We ran a thermal average over PBEsol's bands (fitted to HSE06's, with spin-orbit coupling) on Pb2TeI2 (P-3m1) (carriers: electrons) and found that its n-type conductivity effective mass from HSE06 bands is 0.138 mₑ.
When CaCu2S2 (P-3m1) is calculated with a thermal average over PBEsol's bands (fitted to HSE06's), the n-type conductivity effective mass from HSE06 bands is 0.240 mₑ.